Relaxed structures from a DFT study of HCN adsorbed on Al/Cu-terminated θ-CuAl2(101)

They can include metastable forms and reference structures, such as a clean host or a free molecule. Learned potentials proposed many of the starting structures, and made any amorphous part.

A slab (Al48CCu24HN), relaxed in rev-vdW-DF2 with the first 30 atoms held:
75
Lattice="12.0884 0 0 -3.0221 11.6434 0 0 0 20" pbc="T T F"
Al 3.979 2.763 6
Al 10.023 2.763 6
Al 0.957 6.644 6
Al 7.001 6.644 6
Al -2.065 10.525 6
Al 3.979 10.525 6
Cu 0 1.254 6.348
Cu 6.044 1.254 6.348
Cu 3.022 5.135 6.348
Cu 9.066 5.135 6.348
Cu 0 9.016 6.348
Cu 6.044 9.016 6.348
Al 0.957 3.626 6.696
Al 7.001 3.626 6.696
Al 3.979 7.507 6.696
Al 10.023 7.507 6.696
Al 0.957 11.388 6.696
Al 7.001 11.388 6.696
Al 2.065 1.235 7.896
Al 8.11 1.235 7.896
Al -0.957 5.116 7.896
Al 5.088 5.116 7.896
Al 2.065 8.997 7.896
Al 8.11 8.997 7.896
Cu 3.022 3.607 8.244
Cu 9.066 3.607 8.244
Cu 0 7.488 8.244
Cu 6.044 7.488 8.244
Cu 3.022 11.369 8.244
Cu 9.066 11.369 8.244
Al 5.056 2.078 8.572
Al 11.122 2.104 8.571
Al 8.086 5.941 8.578
Al 2.045 5.957 8.589
Al -1.02 9.836 8.599
Al 5.084 9.863 8.584
Al 7.01 3.56 9.717
Al 3.966 7.444 9.711
Al 10.037 7.42 9.749
Al 0.957 11.328 9.743
Al 0.973 3.575 9.774
Al 7.01 11.376 9.755
Cu 3.006 2.043 10.144
Cu 9.066 2.056 10.146
Cu 6.017 5.892 10.139
Cu 3.025 9.814 10.124
Cu 0.006 5.937 10.169
Cu 8.954 9.785 10.22
Al 6.994 0.6 10.439
Al 0.949 0.504 10.495
Al 3.997 4.341 10.477
Al 10.085 4.355 10.477
Al 7.007 8.141 10.512
Al 0.994 8.254 10.527
Al 8.089 5.768 11.623
Al -0.994 9.783 11.615
Al 5.026 1.975 11.663
Al 11.104 2.007 11.661
Al 2.016 5.9 11.714
Al 4.768 10.076 11.876
Cu 3.028 0.433 12.024
Cu 0.057 4.295 12.043
Cu 6.059 4.258 12.005
Cu 9.189 8.135 12.016
Cu 9.102 0.496 12.059
Cu 3.091 8.231 12.051
N 6.202 8.772 12.132
Al 7.739 2.556 12.345
Al 4.668 6.282 12.305
Al 1.648 10.307 12.331
Al 1.672 2.504 12.362
Al -1.374 6.296 12.386
Al 7.537 10.189 12.415
C 5.145 8.154 12.894
H 5.179 8.382 13.973

A slab (Al48CCu24HN), relaxed in rev-vdW-DF2 with the first 30 atoms held:
75
Lattice="12.0884 0 0 -3.0221 11.6434 0 0 0 20" pbc="T T F"
Al 3.979 2.763 6
Al 10.023 2.763 6
Al 0.957 6.644 6
Al 7.001 6.644 6
Al -2.065 10.525 6
Al 3.979 10.525 6
Cu 0 1.254 6.348
Cu 6.044 1.254 6.348
Cu 3.022 5.135 6.348
Cu 9.066 5.135 6.348
Cu 0 9.016 6.348
Cu 6.044 9.016 6.348
Al 0.957 3.626 6.696
Al 7.001 3.626 6.696
Al 3.979 7.507 6.696
Al 10.023 7.507 6.696
Al 0.957 11.388 6.696
Al 7.001 11.388 6.696
Al 2.065 1.235 7.896
Al 8.11 1.235 7.896
Al -0.957 5.116 7.896
Al 5.088 5.116 7.896
Al 2.065 8.997 7.896
Al 8.11 8.997 7.896
Cu 3.022 3.607 8.244
Cu 9.066 3.607 8.244
Cu 0 7.488 8.244
Cu 6.044 7.488 8.244
Cu 3.022 11.369 8.244
Cu 9.066 11.369 8.244
Al 5.078 2.071 8.599
Al 11.128 2.071 8.569
Al 2.038 5.968 8.604
Al 8.081 5.967 8.579
Al -0.958 9.856 8.586
Al 5.064 9.857 8.59
Al 9.996 7.457 9.744
Al 0.973 11.33 9.749
Al 7.009 11.342 9.748
Al 0.968 3.566 9.765
Al 6.986 3.557 9.76
Al 4.002 7.455 9.768
Cu 3.02 2.031 10.137
Cu 9.077 2.039 10.123
Cu 3.01 9.808 10.143
Cu 9.063 9.815 10.135
Cu -0.057 5.924 10.159
Cu 6.057 5.926 10.162
Al 1.02 0.463 10.483
Al 7.014 0.539 10.521
Al 3.967 4.368 10.492
Al 10.04 4.351 10.494
Al 0.952 8.264 10.515
Al 6.991 8.331 10.473
Al 11.138 1.898 11.637
Al 5.09 1.975 11.675
Al 2.004 5.881 11.651
Al -1.002 9.744 11.707
Al 5.038 9.815 11.664
Al 7.879 6.067 11.948
Cu 3.064 0.407 12.026
Cu 5.976 4.276 12.023
Cu 3.066 8.193 12.023
Cu 9.039 8.256 12.027
Cu 9.067 0.531 12.072
Cu 0.002 4.234 12.057
N 9.164 4.657 12.232
Al 1.72 2.514 12.328
Al 8.098 2.981 12.328
Al -1.117 6.759 12.332
Al 1.703 10.298 12.33
Al 7.703 10.364 12.337
Al 4.658 6.37 12.37
C 10.382 4.934 12.982
H 10.343 4.591 14.027
